Simulation summary

Crystal; Space group; Case; Theory; Strain normal to the (0001) plane [%]
AlSiCN; P3m1; +1.2% biaxial strain in the (0001) plane; r2SCAN; -0.424